Calculated properties

PET-OMat-S (machine-learned potential) run on rhombohedral Cs1 Pt2 Se3 (R3̄m), +2% equibiaxial strain in (101̄0), other strain components zero finished: energy relative to the unstrained structure = 3.972 meV per atom, average in-plane stress (tensile positive) = 1.028 GPa
GFN1-xTB (tight binding) run on monoclinic ordered NiSi₀.₇₅Ge₀.₂₅ (Pm), -2.25% (010) biaxial strain (remark: doubtful: it relaxed to a cell whose proportions differ from the given one's by over 8%) finished: average volume per atom = 13.6 Å3/atom
PBEsol run on tetragonal Al10 Nb1 Ti2 W3 (P4mm) finished: density of electronic states g(E) within roughly 0.4 eV on either side of the Fermi level = 0.497 states/eV per atom
PBE run on cubic Fe1 La1 S3 (Pm3̄m) finished: average volume per atom = 19.4 Å3/atom
r2SCAN run on MoTe2, sheet finished: electron affinity (EA) = 3.95 eV
PBEsol run on monoclinic ordered In₀.₅Al₀.₅N (Cm) finished: minimum optical phonon frequency ω_min at the Γ point (imaginary modes negative) = 91.27 cm^-1
TPSS run on BaAs2 (P6/mmm), on the lattice of BaSi2 finished: theoretical electronic band gap = 0.00 eV
BLYP run on gamma-cobalt(II) orthosilicate finished: net spin moment = 0.86 μB per atom